At the GGA-PBE level, UThP2 (R-3m) shows a density of 9.43 g/cm³, an energy above competing phases of 3 meV/atom, a cohesive energy of 6.16 eV/atom and a states at Fermi level of 1.04 per eV per atom.
At the r2SCAN meta-GGA level, TaO2I (Cmcm) shows a density of 7.15 g/cm³ and a cohesive energy of 6.07 eV/atom.
At the r2SCAN meta-GGA level, half-Heusler TiPtSn (F-43m) shows a density of 10.14 g/cm³, an energy above competing phases of -263 meV/atom and a cohesive energy of 5.48 eV/atom.
At the GGA-PBE level, Zn3Co2Ca (P6/mmm) shows a density of 6.18 g/cm³, an energy above competing phases of 81 meV/atom, a cohesive energy of 2.64 eV/atom and a states at Fermi level of 0.53 per eV per atom.
According to r2SCAN meta-GGA, MnK3O4 (I-42m) has a density of 2.69 g/cm³, an energy above competing phases of 68 meV/atom and a cohesive energy of 3.98 eV/atom. Experimentally, MnK3O4 (phase not stated) has a density of 2.78 g/cm³.
At the GGA-PBE level, TiNdGe (P4/nmm) shows a density of 6.47 g/cm³ and an energy above competing phases of -3 meV/atom.
At the r²SCAN+rVV10 level, PtAgKBr6 (R3) shows a density of 5.48 g/cm³ and a cohesive energy of 2.86 eV/atom.
According to r²SCAN+D4, I2O5 (P21) has a density of 4.83 g/cm³. As measured, I2O5 (P21/c) has a density of 4.98 g/cm³ (298 K).
At the GGA-PBE level, LaFe4P12 (Im-3) shows a density of 5.08 g/cm³, an energy above competing phases of -30 meV/atom, a cohesive energy of 4.51 eV/atom and a states at Fermi level of 0.44 per eV per atom. Measurements on it find a density of 5.08 g/cm³ (X-ray density, X-ray diffraction).
At the r2SCAN meta-GGA level, Au3Mg (Pm-3m) shows a density of 14.77 g/cm³, a cohesive energy of 3.39 eV/atom and a states at Fermi level of 0.292 per eV per atom.
At the r2SCAN meta-GGA level, PaGaSr2O6 (P21/c) shows a density of 6.90 g/cm³, an energy above competing phases of 29 meV/atom and a cohesive energy of 6.17 eV/atom.
At the r2SCAN meta-GGA level, BiPd2Li2 (R-3m) shows a density of 8.64 g/cm³, a cohesive energy of 3.16 eV/atom and a states at Fermi level of 0.379 per eV per atom.
According to r2SCAN meta-GGA, FeCuS2 (P-42m) has a density of 4.00 g/cm³ and a cohesive energy of 4.12 eV/atom. Experimentally, FeCuS2 (phase not stated) has a density of 4.2 g/cm³ (tetragonal).
According to r2SCAN meta-GGA, NaBO2 (Pna21) has a density of 3.21 g/cm³, an energy above competing phases of 91 meV/atom and a cohesive energy of 5.58 eV/atom. When NaBO2 (R-3c) is measured, the density is 2464 kg/m³, or 2.464 g/cm³ (298 K).
At the r²SCAN+U level, ReMnAc2O6 (Fm-3m) shows a density of 9.74 g/cm³ and an energy above competing phases of 125 meV/atom.
According to GGA-PBE, delafossite CoPdO2 (R-3m) has a density of 7.77 g/cm³, an energy above competing phases of -76 meV/atom, a cohesive energy of 4.59 eV/atom and a states at Fermi level of 0.18 per eV per atom.
At the r²SCAN+rVV10 level, PdBr2 (R-3) (non-spin-polarized) shows a density of 5.61 g/cm³ and a cohesive energy of 2.87 eV/atom. Experiment gives PdBr2 (P21/c) a cohesive energy of 2.47 eV per atom (heats of formation). Experiment gives PdBr2 (monoclinic, P21/c) a density of 5.173 g/cm³ (289 K).
At the r²SCAN+U level, LiCoPO4 (Pnma) shows a density of 3.77 g/cm³ and an energy above competing phases of -5 meV/atom.
According to r2SCAN meta-GGA, Ac4C2Cl5 (C2/m) has a density of 6.14 g/cm³, an energy above competing phases of 15 meV/atom, a cohesive energy of 5.13 eV/atom and a states at Fermi level of 0.16 per eV per atom.
At the r2SCAN meta-GGA level, MnCu2O4 (Imma) shows a density of 5.83 g/cm³, a cohesive energy of 4.47 eV/atom and a states at Fermi level of 0.18 per eV per atom.
At the r²SCAN+rVV10 level, CaSb2O4 (P4/mmm) shows a density of 4.43 g/cm³, an energy above competing phases of 95 meV/atom and a cohesive energy of 4.73 eV/atom.
At the r²SCAN+U level, Fe2PbO4 (R3) shows a density of 5.23 g/cm³ and an energy above competing phases of 84 meV/atom.
At the GGA-PBE level, La3Sr2Sb3 (P63/mcm) shows a density of 5.83 g/cm³, a cohesive energy of 3.93 eV/atom and a states at Fermi level of 1.11 per eV per atom.
According to r²SCAN+rVV10, ReScF7 (I4mm) has a density of 4.96 g/cm³ and a cohesive energy of 5.10 eV/atom.
At the r2SCAN meta-GGA level, Ti2Ni2InSb (P-4m2) shows a density of 7.25 g/cm³ and a cohesive energy of 4.48 eV/atom.
At the r²SCAN+U level, VMnCsO4 (R-3m) shows a density of 3.64 g/cm³ and an energy above competing phases of -25 meV/atom.
According to GGA-PBE, Li2SiSe3 (Cmc21) has a density of 3.28 g/cm³, an energy above competing phases of -16 meV/atom and a cohesive energy of 3.49 eV/atom.
At the r2SCAN meta-GGA level, Si3O5F2 (Ama2) shows a density of 1.46 g/cm³ and a cohesive energy of 6.09 eV/atom.
According to r2SCAN meta-GGA, CsF (F-43m) has a density of 3.55 g/cm³ and a cohesive energy of 3.54 eV/atom. In the lab, CsF (Fm-3m) shows a density of 4.64 g/cm³ (single crystal) and a cohesive energy of 171.5 kcal/mol, or 3.718 eV per atom.
At the r²SCAN+rVV10 level, Cu3TaTe4 (P-43m) shows a density of 7.12 g/cm³, an energy above competing phases of -70 meV/atom and a cohesive energy of 4.14 eV/atom.
According to r2SCAN meta-GGA, Co5WP3 (Amm2) has a density of 9.46 g/cm³, an energy above competing phases of 79 meV/atom, a cohesive energy of 4.99 eV/atom and a states at Fermi level of 0.66 per eV per atom.
At the r2SCAN meta-GGA level, YBO3 (P6322) shows a density of 4.10 g/cm³ and a cohesive energy of 7.10 eV/atom.